{"compound": "alpha-NaVO3", "space_group": "C2/c", "system": "(001) surface, 11.2 Å film", "method": "DFT-PBE", "conduction band minimum below the vacuum level [eV]": 4.02}
{"compound": "LiZnPTe4", "space_group": "I-4", "method": "DFT (r2SCAN)", "remark": "doubtful: it includes the strain energy of another functional's geometry", "formation enthalpy [eV per atom]": -0.31}
{"compound": "InCu3O2", "space_group": "R-3m", "system": "(0001) surface, 9.8 Å film", "method": "DFT-PBE", "surface formation energy [J/m^2]": 0.10}
{"compound": "AgRh", "space_group": "P4/mmm", "method": "optB86b-vdW", "DOS near E_F (about ±0.4 eV) [states/eV per atom]": 1.303, "spin polarization P close to the Fermi level [%]": -22.60, "largest local spin magnetic moment μ_spin [μB]": 0.593, "Drude plasma energy ħω_p averaged over directions [eV]": 6.407, "ω_p (basal plane) [eV]": 6.901, "Drude plasma energy ħω_p along the c axis [eV]": 5.281}
{"compound": "HfO2", "system": "film with its surfaces parallel to the (100) planes, with a thickness of about 9 Å", "method": "revTPSS", "calculated E_g [eV]": 3.42}
{"compound": "RuPdGe2 (100) surface", "space_group": "P21", "system": "film thickness 4.8 Å", "method": "DFT-PBEsol", "surface formation energy [J/m^2]": 1.14}
{"compound": "Cd4Zn2TeS5", "space_group": "C2", "method": "DFT (LDA)", "atomic volume [Å^3/atom]": 23.6}
{"compound": "A15 Ta3Sn", "system": "Hf_{Ta}, 4.17% Hf substitution", "method": "DFT-PBEsol", "remark": "doubtful: the average over energy may be far from the value at the Fermi level itself, and can even change the other way", "DOS near E_F (about ±0.4 eV) [states/eV per atom]": 0.940}
{"compound": "Al4As3Sb", "space_group": "Amm2", "method": "DFT-PBE", "remark": "doubtful", "static dielectric constant κ": 12.5}
{"compound": "beta-Si3N4", "space_group": "P63/m", "system": "neutral Si vacancy, 28-atom cell", "method": "revTPSS", "net spin magnetization integrated over the cell [μB]": 4, "largest local spin magnetic moment μ_spin [μB]": 0.690}
{"compound": "Pt4SiGe3", "space_group": "Pm", "system": "Ag substituting for Pt (site 3 of 4), 6.25% Ag", "method": "DFT-PBEsol", "DOS near E_F (about ±0.4 eV) [states/eV per atom]": 0.292}
{"compound": "MnNiF4", "space_group": "Cmmm", "method": "hybrid DFT (HSE06)", "remark": "doubtful", "calculated largest energy gap near the Fermi level [eV]": 4.194}
{"compound": "TiSiC2", "space_group": "Cm", "system": "As_{C} (site 3 of 10), 1/20 substitution", "method": "DFT-PBEsol", "remark": "doubtful: the moment doesn't fit the electron count, so bands are partly filled on this k-mesh", "net spin magnetization integrated over the cell [μB]": 0.893, "largest local spin magnetic moment μ_spin [μB]": 0.174}
{"compound": "PbGeSi4N8", "space_group": "Pm", "method": "PET-MAD-S 1.6 (machine-learned potential)", "remark": "doubtful: the cell and its end members may not have kept one structure", "alloy formation enthalpy from the Pm parent compounds GeSi2N4 and PbSi2N4 [meV atom⁻¹]": 40.25}
{"compound": "Si2GeO6", "space_group": "C2", "method": "DFT-PBEsol", "atomic volume [Å^3/atom]": 13.1}
{"compound": "PtInGa (110) surface", "space_group": "F-43m", "system": "film thickness 8.7 Å", "method": "DFT-PBEsol", "DOS near E_F (about ±0.2 eV) [states/eV per atom]": 0.397}